Crystal, Space group, Functional, Result
yttrium germanide Y₅Ge₃, #193, r²SCAN, mean on site force constant (Y) 99 N/m; mean on site force constant (Ge) 95 N/m
As1 Ba1 F5, #57, r²SCAN, "rms displacement at 298 K (F, a) 0.166 Å; rms displacement at 298 K (F, b) 0.170 Å; rms displacement at 298 K (F, c) 0.152 Å"